Task: estimate the r2SCAN with spin–orbit coupling result for Li2Sn5 (P4/mbm) (r2SCAN structure).
Answer: ⟨vF⟩ 11.7 ×10⁵ m/s